Q: What does rev-vdW-DF2 give for the band of the Ge-H stretch of GeH bonded to three Si (one mode per cell) at the reacting site before the step Cl* + H* → HCl(g) (at neighbouring atoms of two dimers in one row (Ge-Cl and Ge-H)) on otherwise bare Si(001)-2×1 (lateral cell size 2.4 nm²) (remark: not checked against measurements)?
A: The infrared intensity (per cell, field normal to the surface) is 14 km/mol.

Q: What does rev-vdW-DF2 give for the band of the Si-H stretch of SiH2 bonded to two O (2 modes per cell) at the reacting site after the step O-SiH3* + H2O → O-SiH2(OH)* + H2 (earlier: SiH3(NiPr2) binds at O-H and loses NiPr2 as HNiPr2) on OH-terminated α-cristobalite SiO$_{2}$(101) with 4.9 single Si-OH groups per nm² (lateral cell size 1.6 nm²) (remark: not checked against measurements; the product may have lower forms)?
A: The infrared intensity (per cell, field normal to the surface) is 35 km/mol.

Q: What does r2SCAN+rVV10 give for the band of the rock of CH3 bonded to N (mixed with the antisymmetric deformation of CH3 bonded to N; the highest in wavenumber of 4 such; one mode per cell) at the reacting site after the step N-H* + SiMe3(NMe2) → N-SiMe2(NMe2)* + CH4 on β-Si3N4(0001) with 6.0 NH2 and 6.0 NH per nm² (1.5 nm² cell) (remark: not checked against measurements; the product may have lower forms)?
A: The infrared intensity (per cell, field normal to the surface) is 10 km/mol.